{"formula": "Ba2Fe2Ti4O13", "sg": "C2/m", "xc": "r2SCAN+U shifted to the HSE06 gap", "static index of refraction (electronic only)": 2.14, "electronic part of the relative permittivity (εel)": 4.60, "refractive index at 589 nm": 2.22, "birefringence in the long-wavelength limit": 0.085, "birefringence value (Δn) at λ = 589 nm": 0.094, "Vd": 20}
{"formula": "LaNb(PO4)2(SO4)", "sg": "Cc", "xc": "r2SCAN shifted to the HSE06 gap", "static index of refraction (electronic only)": 1.71, "electronic part of the relative permittivity (εel)": 2.91, "refractive index at 589 nm": 1.74, "birefringence in the long-wavelength limit": 0.032, "birefringence value (Δn) at λ = 589 nm": 0.040, "Vd": 26}
{"formula": "C14H14CoN2O8", "sg": "P-1", "xc": "r2SCAN+rVV10 shifted to the HSE06 gap", "static index of refraction (electronic only)": 1.88, "electronic part of the relative permittivity (εel)": 3.53, "refractive index at 589 nm": 1.99, "birefringence in the long-wavelength limit": 0.679, "birefringence value (Δn) at λ = 589 nm": 0.869, "threshold energy for direct absorption of 1 per micrometer [eV]": 2.69}
{"formula": "Ca3MgPa2N6", "sg": "C2/m", "xc": "r2SCAN shifted to the HSE06 gap", "static index of refraction (electronic only)": 2.48, "electronic part of the relative permittivity (εel)": 6.17, "refractive index at 589 nm": 2.64, "birefringence in the long-wavelength limit": 0.148, "birefringence value (Δn) at λ = 589 nm": 0.164, "threshold energy for direct absorption of 1 per micrometer [eV]": 2.88}
{"formula": "LiCdF3", "sg": "P6322", "xc": "r2SCAN shifted to the HSE06 gap", "static index of refraction (electronic only)": 1.50, "electronic part of the relative permittivity (εel)": 2.25, "refractive index at 589 nm": 1.51, "birefringence in the long-wavelength limit": 0.015, "birefringence value (Δn) at λ = 589 nm": 0.015, "Vd": 75}
{"formula": "RaAg2GeSe4", "sg": "I222", "xc": "r2SCAN+rVV10 shifted to the HSE06 gap", "static index of refraction (electronic only)": 2.59, "electronic part of the relative permittivity (εel)": 6.69, "refractive index at 589 nm": 2.83, "birefringence in the long-wavelength limit": 0.160, "birefringence value (Δn) at λ = 589 nm": 0.213, "threshold energy for direct absorption of 1 per micrometer [eV]": 2.42}
{"formula": "NaCuTiSe3", "sg": "P21/m", "xc": "r2SCAN shifted to the HSE06 gap", "static index of refraction (electronic only)": 3.27, "electronic part of the relative permittivity (εel)": 10.7, "refractive index at 589 nm": 3.33, "birefringence in the long-wavelength limit": 0.832, "birefringence value (Δn) at λ = 589 nm": 0.610, "threshold energy for direct absorption of 1 per micrometer [eV]": 0.86}
{"formula": "NaInSnS4", "sg": "I-4", "xc": "r2SCAN+rVV10 shifted to the HSE06 gap", "static index of refraction (electronic only)": 2.23, "electronic part of the relative permittivity (εel)": 4.96, "refractive index at 589 nm": 2.34, "birefringence in the long-wavelength limit": 0.120, "birefringence value (Δn) at λ = 589 nm": 0.127, "Vd": 14}